## Au2SnS2 in P21/c
r2SCAN results
shear modulus: 4 GPa
modulus of elasticity: 11 GPa

## FeNi<sub>6</sub>Zn in Fm-3m
r2SCAN results
magnetization M: 0.8 Bohr magnetons per atom

## Au<sub>3</sub>CsS<sub>2</sub> in P-3m1, temperature: 300
Boltzmann equation in r²SCAN results
BTE-calculated mean phonon thermal conductivity κ<sub>ph</sub> at 300 K using the r²SCAN functional: 0.39 W/mK
minimum over directions of the lattice thermal conductivity κ<sub>l</sub> at 300 K from r2SCAN Boltzmann transport: 0.23 W/mK
κ<sub>ph</sub> anisotropy ratio (max/min, 300 K, r2SCAN-BTE): 2.04
average frequency-normalised phonon linewidth at 300 K (Boltzmann transport, r2SCAN): 5.24 %
relative coherence contribution to the lattice thermal conductivity at 300 K (BTE, r2SCAN): 20.52 %

## Pt<sub>3</sub>Te<sub>2</sub> in R-3m
r²SCAN+D4 results
density: 12.71 g/cm^3
energy relative to competing phases: 88 meV/atom
DOS at E<sub>F</sub>: 0.49 per eV per atom

## C<sub>3</sub>Ge<sub>2</sub>Mg<sub>6</sub> in Immm, temperature: 300
Boltzmann equation in PET-MAD, on a structure that the potential relaxed and DFT didn't results
MLIP-predicted mean relative line width of the phonon modes at 300 K from the Peierls-Boltzmann equation: 2.08 %
fractional contribution of the wave-like channel to κ<sub>ph</sub> at T = 300 K from the BTE using a machine-learning potential (MLP): 14.90 %
four-phonon scattering fraction for heat-carrying phonons at 300 K (BTE, MLIP): 7.3 %
phonon MFP at 50% of cumulative κ<sub>L</sub> at 300 K from the Boltzmann transport equation with an MLIP: 46.0 nm

## rubidium lead fluoride (RbPbF<sub>3</sub>) in R3c
r2SCAN results
density: 5.66 g/cm^3
energy relative to competing phases: 15 meV/atom
atomization energy per atom: 3.93 eV atom⁻¹

## AsP<sub>4</sub> in Cmc2<sub>1</sub>
HSEsol results
remark: without LO-TO splitting
highest-frequency Γ mode without LO–TO splitting: 499 cm^-1

## 2H-vanadium disulfide in P6<sub>3</sub>/mmc
r²SCAN+rVV10 results
largest atomic magnetic moment: 0.92 μ_B
saturation magnetisation μ_0M_s: 0.00 T
E(lowest non-FM order) − E(FM): -1 meV per magnetic atom

## O<sub>13</sub>Ti<sub>5</sub>W in C2
HSE06 results
computed electronic band gap: 3.5 eV

## monoclinic VTe2 in C2/m, (001) surface
r²SCAN+D4 results
surface formation energy: 0.2 J/m2

## LiMg in Fd-3m, spin-orbit: if heavy
anisotropic Eliashberg theory in r²SCAN results
anisotropic Eliashberg T<sub>c</sub> (r2SCAN, with any spin-orbit correction): 0.0 K

## LiMgPtAuSb2 in Pmm2
r²SCAN+rVV10 results
shear modulus: 31 GPa
modulus of elasticity: 84 GPa

## CuAu-ordered CuInS2 in P-4m2, temperature: 300
HSE06 results
largest eigenvalue of the κ<sub>l</sub> tensor at 300 K (HSE06 + BTE): 9.87 W/mK
average lattice thermal conductivity without isotope scattering at 300 K from the Boltzmann transport equation using HSE06: 9.66 W/mK
4ph share of heat-carrying phonon scattering at T = 300 K in HSE06: 22 %
phonon mean free path at which the normalized cumulative κ<sub>L</sub> reaches 0.5 (BTE with HSE06, T = 300 K): 259.6 nm
a-axis lattice thermal conductivity at 300 K (BTE, HSE06): 9.87 W/mK
HSE06-BTE κ<sub>l</sub> ∥ b at 300 K: 9.87 W/mK
experiment: CuInS2 (chalcopyrite, I-42d): thermal conductivity 0.037 W/(cm K)

## (10-1)-oriented C<sub>4</sub>Sc<sub>3</sub> surface in P2/c
r2SCAN results
surface formation energy: 1.7 J/m2

## manganese niobate (MnNb<sub>2</sub>O<sub>6</sub>) in P4<sub>2</sub>/mnm
r²SCAN+U results
computed E<sub>g</sub> (direct): 1.63 eV
bandgap calculated with spin–orbit coupling (SOC): 1.62 eV

## Hg2Cd2GeS6 in Cc, (101) surface
r²SCAN+rVV10 results
surface formation energy: 0.5 J/m2

## AlCaN<sub>3</sub>Ti in P2<sub>1</sub>
Boltzmann equation in r²SCAN results
relative coherence contribution to the lattice thermal conductivity at 300 K (BTE, r2SCAN): 1.53 %
κ<sub>ph</sub> anisotropy ratio (max/min, 300 K, r2SCAN-BTE): 1.21
minimum over directions of the lattice thermal conductivity κ<sub>l</sub> at 300 K from r2SCAN Boltzmann transport: 15.16 W/mK
average frequency-normalised phonon linewidth at 300 K (Boltzmann transport, r2SCAN): 0.86 %
isotropic average of the lattice thermal conductivity at 300 K at the r2SCAN level: 16.6 W/mK

## B<sub>8</sub>Hf<sub>3</sub>Mg in Pmmm
r2SCAN results
magnetization M: 0.0 Bohr magnetons per atom

## Al<sub>2</sub>Ga<sub>3</sub>KP<sub>6</sub>Sn in R3m
HSE06 results
a-axis lattice thermal conductivity at 300 K (BTE, HSE06): 14.37 W/mK
HSE06-BTE κ<sub>l</sub> ∥ b at 300 K: 14.37 W/mK
HSE06 lattice thermal conductivity κ<sub>lat</sub> in the c direction at 300 K from the phonon Boltzmann equation: 1.97 W/mK
phonon mean free path at which the normalized cumulative κ<sub>L</sub> reaches 0.5 (BTE with HSE06, T = 300 K): 43.5 nm
average lattice thermal conductivity without isotope scattering at 300 K from the Boltzmann transport equation using HSE06: 10.56 W/mK
relative contribution of four-phonon processes to the scattering of heat-carrying modes at 300 K, from the Boltzmann transport equation with HSE06: 11.9 %

## AlBe<sub>3</sub>N<sub>7</sub>Ti<sub>4</sub> in P3m1
PBEsol results
formation energy per atom: -1.6 eV atom⁻¹

## Sc4SbI5 in C2/m
PBEsol results
shear modulus: 19 GPa
modulus of elasticity: 46 GPa

## In<sub>4</sub>Li<sub>2</sub>MgPt<sub>4</sub>Ti<sub>4</sub> in P-42m
r2SCAN results
shear modulus: 60 GPa
modulus of elasticity: 157 GPa

## FeNi<sub>2</sub>Pt in P4<sub>2</sub>/mmc
PBEsol results
average transport spin polarization P (phonon scattering only): 90 %
maximum spin polarization of the phonon-limited current over all directions: 92 %
magnitude of the mean phonon-limited current spin polarization: 90 %
phonon-limited resistivity along the most conductive direction at 300 K: 4.19 μΩ cm

## Na2CaMg3Al2S8 in P1
r2SCAN results
static dielectric constant ε<sub>0</sub>: 6

## CuGaSeTe in Cc
r²SCAN+rVV10 results
V/N: 24 Å³ per atom

## (101)-oriented Ca<sub>3</sub>O<sub>4</sub>Y surface in I4/mmm
r2SCAN results
E<sub>vac</sub> − E<sub>F</sub>: 2.8 eV

## (101)-oriented CdMg<sub>2</sub>Sb<sub>6</sub>Sr<sub>3</sub>Zn<sub>3</sub> surface in Pnma
r2SCAN results
remark: perhaps lowered by a distortion
surface formation energy: 0.5 J/m2

## HfZn2Al in P4/mmm, (100) surface
PBEsol results
surface formation energy: 2.0 J/m2

## Bi2SnS4 in P63mc, wavelength: 940, thickness: 800, diameter: 10, bias: 2.8, gap: HSE06, bands: hse06
AMSET (on HSE06's bands) results
electron mobility in the photodiode: 76.0 cm² V⁻¹ s⁻¹
mobility μ<sub>p</sub> of holes in the photodiode material: 19.5 cm² V⁻¹ s⁻¹

## B<sub>4</sub>ScY in P6/mmm, temperature: 300
Boltzmann equation in PET-MAD, on a structure that the potential relaxed and DFT didn't results
fractional contribution of the wave-like channel to κ<sub>ph</sub> at T = 300 K from the BTE using a machine-learning potential (MLP): 0.25 %
four-phonon scattering fraction for heat-carrying phonons at 300 K (BTE, MLIP): 5.5 %
phonon MFP at 50% of cumulative κ<sub>L</sub> at 300 K from the Boltzmann transport equation with an MLIP: 94.4 nm
a-axis lattice thermal conductivity at 300 K (BTE, machine-learned potential): 51.14 W/mK
b-axis lattice thermal conductivity at 300 K (machine-learned interatomic potential, phonon BTE): 51.14 W/mK
c-axis lattice thermal conductivity at 300 K from the Boltzmann transport equation with a machine-learned potential: 41.50 W/mK

## Ba<sub>2</sub>O<sub>5</sub>W in I4cm
r2SCAN results
density: 6.21 g/cm^3
atomization energy per atom: 6.14 eV atom⁻¹

## CaO<sub>4</sub>Ta<sub>2</sub> in Pbcm
HSE06 results
computed electronic band gap: 2.2 eV